## bare Co(0001) slab, Cl atom (in Cl2MoO; bonded to Mo) of the adsorbed product of the step MoO2Cl2 → MoOCl2* + O*, at a coverage of 1.19/nm²
PBEsol ΔSCF on r2SCAN+rVV10 geometries results
remark: not checked against measurements; the product may have lower forms
core-level Cl 2p3/2 binding-energy shift (relative to Cl bonded to Mo in gaseous MoO2Cl2, after adding the adsorbate-free surface's work function): -3.20 eV

## amorphous Al$_2$O$_3$ with 7.2 OH groups/nm², Cl atom (in C2H6ClSi; bonded to Si) of reacted SiMe2Cl2 (split into C2H6ClSi (on O) and Cl (with no bond to the surface)), at a coverage of 0.90/nm²
r2SCAN ΔSCF on r2SCAN+rVV10 geometries results
remark: not checked against measurements; one small patch, and a learned potential made the glass; the surface is metastable, as it has a lower form; other products may be lower
core-level Cl 2p3/2 binding-energy shift (relative to Cl bonded to Si in gaseous SiMe2Cl2): -0.88 eV
initial-state part of the Cl 2p3/2 shift (relative to Cl bonded to Si in gaseous SiMe2Cl2): -0.21 eV
final-state (screening) part of the Cl 2p3/2 shift (relative to Cl bonded to Si in gaseous SiMe2Cl2): -0.67 eV

## hydroxylated monoclinic HfO2(-111), with 2.3 terminal OH and 2.3 bridging OH per nm², Cl atom (bonded to Hf of the surface; accepting an H bond from O) of reacted Si(nPr)Cl3 (split into C3H7Cl2Si (on Hf and O) and Cl (on Hf)), coverage 0.76 per nm²
PBEsol ΔSCF on r2SCAN+rVV10 geometries results
remark: not checked against measurements; other products may be lower
core-level Cl 2p3/2 binding-energy shift (relative to Cl bonded to Si in gaseous Si(nPr)Cl3): -3.22 eV

## TiSi$_2$(001) (Strukturbericht C54, clean surface), Cl atom (bonded to Ti of the surface) of reacted SiMe3Cl (split into C3H9Si (on Si and Ti) and Cl (on Ti)), at a coverage of 0.64/nm²
RPBE ΔSCF on r2SCAN+rVV10 geometries results
remark: not checked against measurements; the thin slab distorts; the surface is metastable, as it has a lower form; other products may be lower
core-level Cl 2p3/2 binding-energy shift (relative to Cl bonded to Si in gaseous SiMe3Cl, after adding the adsorbate-free surface's work function): -3.43 eV

## Mo(110) surface with a 1/2 ML (2×1) oxygen overlayer in threefold sites, Cl atom (bonded to Ti, and to Mo of the surface) of intact adsorbed TiCl4, at a coverage of 0.89/nm²
PBEsol ΔSCF on r2SCAN+rVV10 geometries results
remark: not checked against measurements; partly dissociated, with a bond stretched by over 18%; at best metastable, as a reacted form is lower
core-level Cl 2p3/2 binding-energy shift (relative to Cl bonded to Ti in gaseous TiCl4, after adding the adsorbate-free surface's work function): -2.00 eV

## bare Cu(111) slab, Cl atom (in ClMoO2; bonded to Mo) of the adsorbed product of the step MoO2Cl2 → MoO2Cl* + Cl*, at a coverage of 1.14/nm²
r2SCAN ΔSCF on r2SCAN+rVV10 geometries results
remark: not checked against measurements; the product may have lower forms
core-level Cl 2p3/2 binding-energy shift (relative to Cl bonded to Mo in gaseous MoO2Cl2, after adding the adsorbate-free surface's work function): -3.21 eV
initial-state part of the Cl 2p3/2 shift (relative to Cl bonded to Mo in gaseous MoO2Cl2, after adding the adsorbate-free surface's work function): -0.77 eV
final-state (screening) part of the Cl 2p3/2 shift (relative to Cl bonded to Mo in gaseous MoO2Cl2, after adding the adsorbate-free surface's work function): -2.44 eV

## β-Si$_3$N$_4$ (0001) with surface densities of 6.0 nm⁻² for NH$_2$ and 6.0 nm⁻² for NH, Cl atom (in BCl2; bonded to B; one of 2 alike) of the adsorbed product of the step N-H* + BCl3 → N-BCl2* + HCl, at a coverage of 0.67/nm²
HSE06 ΔSCF on r2SCAN+rVV10 geometries results
remark: not checked against measurements; the product may have lower forms
core-level Cl 2p3/2 binding-energy shift (relative to Cl bonded to B in gaseous BCl3): -2.71 eV

## clean CoSi$_2$(111) with the surface stacking sequence Si/Co/Si, Cl atom (bonded to Si and Co of the surface) of reacted SiHCl3 (split into Cl2Si (on Co and Si), H (on Si) and Cl (on Co and Si)), at a coverage of 0.91/nm²
r2SCAN ΔSCF on r2SCAN+rVV10 geometries results
remark: not checked against measurements; other products may be lower
core-level Cl 2p3/2 binding-energy shift (relative to Cl bonded to Si in gaseous SiHCl3, after adding the adsorbate-free surface's work function): -2.52 eV
initial-state part of the Cl 2p3/2 shift (relative to Cl bonded to Si in gaseous SiHCl3, after adding the adsorbate-free surface's work function): 0.68 eV
final-state (screening) part of the Cl 2p3/2 shift (relative to Cl bonded to Si in gaseous SiHCl3, after adding the adsorbate-free surface's work function): -3.20 eV

## Si0.5Ge0.5(100)-(2×1), with one H on each dimer atom, Cl atom (bonded to Si of the surface) of reacted Cl2 (split into Cl (on Ge) and Cl (on Si)), coverage 0.82 per nm²
r2SCAN ΔSCF on r2SCAN+rVV10 geometries results
remark: not checked against measurements; one random arrangement of the alloy; other products may be lower
core-level Cl 2p3/2 binding-energy shift (relative to Cl bonded to Cl in gaseous Cl2): -4.09 eV
initial-state part of the Cl 2p3/2 shift (relative to Cl bonded to Cl in gaseous Cl2): -1.62 eV
final-state (screening) part of the Cl 2p3/2 shift (relative to Cl bonded to Cl in gaseous Cl2): -2.47 eV

## α-quartz SiO2(0001) with 9.7 geminal silanols per nm², Cl atom (bonded to B; one of 3 alike) of intact adsorbed BCl3, coverage 0.70 per nm²
PBEsol ΔSCF on r2SCAN+rVV10 geometries results
remark: not checked against measurements
core-level Cl 2p3/2 binding-energy shift (relative to Cl bonded to B in gaseous BCl3): -2.01 eV

## bare Ru(0001) slab, Cl atom (in Cl3Mo; bonded to Mo, and to 2 Ru of the surface) of the adsorbed product of the step MoCl4* → MoCl3* + Cl* (earlier: MoCl5 dissociates at its bond to Cl), at a coverage of 0.99/nm²
RPBE ΔSCF on r2SCAN+rVV10 geometries results
remark: not checked against measurements; the product may have lower forms
core-level Cl 2p3/2 binding-energy shift (relative to Cl bonded to H in gaseous HCl, after adding the adsorbate-free surface's work function): -3.77 eV

## hydroxylated monoclinic ZrO$_2$ (-111) facet with 4.5 μ-OH groups per nm², Cl atom (in ClMoO2; bonded to Mo) of the adsorbed product of the step O-H* + MoO2Cl2 → O-MoO2Cl* + HCl, at a coverage of 0.75/nm²
PBEsol ΔSCF on r2SCAN+rVV10 geometries results
remark: not checked against measurements; the product may have lower forms
core-level Cl 2p3/2 binding-energy shift (relative to Cl bonded to Mo in gaseous MoO2Cl2): -2.65 eV

## RuAl(110) (clean surface), Cl atom (in Cl3MoO; bonded to Mo, and to Ru of the surface) of reacted MoOCl4 (split into Cl3MoO (on Al and Ru) and Cl (on Al and Ru)), at a coverage of 1.00/nm²
PBEsol ΔSCF on r2SCAN+rVV10 geometries results
remark: not checked against measurements; other products may be lower
core-level Cl 2p3/2 binding-energy shift (relative to Cl bonded to Mo in gaseous MoOCl4, after adding the adsorbate-free surface's work function): -2.09 eV

## bare Rh(111) slab, Cl atom (in Cl3Hf; bonded to Hf) of the adsorbed product of the step HfCl4 → HfCl3* + Cl*, at a coverage of 1.01/nm²
RPBE ΔSCF on r2SCAN+rVV10 geometries results
remark: not checked against measurements; the product may have lower forms
core-level Cl 2p3/2 binding-energy shift (relative to Cl bonded to Hf in gaseous HfCl4, after adding the adsorbate-free surface's work function): -2.51 eV

## amorphous InGaZnO$_4$ with 6.9 OH groups/nm², Cl atom (bonded to Ga of the surface) of reacted Si2Cl6 (split into Cl5Si2 (on O) and Cl (on Ga)), at a coverage of 0.86/nm²
PBEsol ΔSCF on r2SCAN+rVV10 geometries results
remark: not checked against measurements; one small patch, and a learned potential made the glass; the surface is metastable, as it has a lower form; other products may be lower
core-level Cl 2p3/2 binding-energy shift (relative to Cl bonded to Si in gaseous Si2Cl6): -2.94 eV

## GaN(10-10) (clean surface), Cl atom (bonded to Ga of the surface) of reacted SiH2Cl2 (split into ClH2Si (on Ga and N) and Cl (on Ga)), at a coverage of 1.01/nm²
r2SCAN ΔSCF on r2SCAN+rVV10 geometries results
remark: not checked against measurements; other products may be lower
core-level Cl 2p3/2 binding-energy shift (relative to Cl bonded to Si in gaseous SiH2Cl2): -2.72 eV
initial-state part of the Cl 2p3/2 shift (relative to Cl bonded to Si in gaseous SiH2Cl2): -0.81 eV
final-state (screening) part of the Cl 2p3/2 shift (relative to Cl bonded to Si in gaseous SiH2Cl2): -1.91 eV